Task: estimate the PBEsol result for a two-dimensional (2D) nanosheet of MoSe2 (molybdenum(IV) selenide) (biaxially strained in plane by -0.5%).
Answer: energy relative to the unstrained cell 0.738 meV/atom and mean in-plane stress, positive in tension -0.733 N/m

Task: estimate the MACE-MPA-0 (machine-learned potential) result for LuDyFe4 (F-43m) (+2.4% biaxial strain in the (001) plane).
Answer: energy relative to the unstrained cell 8.725 meV/atom and mean in-plane stress, positive in tension 3.569 GPa

Q: What does MS2 give for cubic lanthanum aluminum oxide ([001] axis strained uniaxially by -2%)?
A: The energy relative to the unstrained cell is 4.313 meV/atom and the uniaxial stress, positive in tension is -6.290 GPa.

Q: What does PBEsol give for Ga1 In1 Se1 Te1 (Ima2) (+2% [100] uniaxial strain, lateral dimensions fixed)?
A: The energy relative to the unstrained cell is 2.507 meV/atom and the uniaxial stress, positive in tension is 1.490 GPa.

Task: estimate the GFN1-xTB (tight binding) result for Bi2 Te1 (P-3m1) ((0001)-plane biaxial strain: -0.75%).
Answer: energy relative to the unstrained cell 0.204 meV/atom and mean in-plane stress, positive in tension -0.342 GPa

Task: estimate the LDA result for Cl1 P1 Zn2 (P3m1) ((0001)-plane biaxial strain: -3.6%).
Answer: energy relative to the unstrained cell 29.95 meV/atom and mean in-plane stress, positive in tension -6.548 GPa

Q: What does AM05+U give for ZrTiO4 (zirconium titanate) (Cmmm) (+4.5% shear, axes [100] and [010])?
A: The energy relative to the unstrained cell is 3.133 meV/atom and the shear stress is 1.922 GPa.

Task: estimate the PBE result for Mg1 O2 Zn1 (P-4m2) (+1.5% (001) biaxial strain, out-of-plane dimension fixed).
Answer: energy relative to the unstrained cell 4.184 meV/atom and mean in-plane stress, positive in tension 3.728 GPa